DFT results

Calculations on orthorhombic Sr5(BO3)3Br [#20] with r²SCAN (remark: without LO-TO splitting) yield a highest phonon wavenumber at q = 0 (without LO–TO splitting) of 1304 1/cm.